{"compound": "Mg4PCl5", "space_group": "P-62m", "method": "PET-OMAD-S (machine-learned potential)", "V/N [Å³ per atom]": 24}
{"compound": "SrTi2HfO6", "space_group": "Imm2", "method": "SevenNet-0 (machine-learned potential)", "V/N [Å³ per atom]": 12}
{"compound": "cubic perovskite CaHfO3", "space_group": "Pm-3m", "system": "at 12 GPa", "method": "r2SCAN", "V/N [Å³ per atom]": 13}
{"compound": "In4GaBi5", "space_group": "R3m", "system": "+1.5% biaxial strain in the (0001) plane", "method": "PET-MAD-S 1.6 (machine-learned potential)", "V/N [Å³ per atom]": 38}
{"compound": "Ge4S7Se", "space_group": "P3m1", "system": "+2% (0001) biaxial strain", "method": "PBE+D3(BJ)", "V/N [Å³ per atom]": 20}
{"compound": "hafnium diselenide", "space_group": "P42/nmc", "system": "2 GPa", "method": "MACE-MPA-0 (machine-learned potential)", "V/N [Å³ per atom]": 23}
{"compound": "InGaAlN3", "space_group": "P3m1", "system": "ε_[0001] = +3.6%, uniaxial", "method": "PET-MAD-S 1.6 (machine-learned potential)", "V/N [Å³ per atom]": 13}
{"compound": "TaTi3Si4", "space_group": "Pmmm", "system": "ε_[100] = -0.8%, uniaxial", "method": "LDA", "V/N [Å³ per atom]": 14}
{"compound": "BaCaF4", "space_group": "P4/mmm", "system": "+3% biaxial strain in the (001) plane", "method": "PBE", "V/N [Å³ per atom]": 18}
{"compound": "Mg4SnGeSi2N8", "space_group": "P1", "method": "PBEsol", "V/N [Å³ per atom]": 12}
{"compound": "Cu2InAlSe4", "space_group": "P-3m1", "method": "LDA", "V/N [Å³ per atom]": 23}
{"compound": "W2CrMoO12", "space_group": "Imm2", "method": "PBE", "remark": "doubtful: it relaxed to a cell whose proportions differ from the given one's by over 8%", "V/N [Å³ per atom]": 15}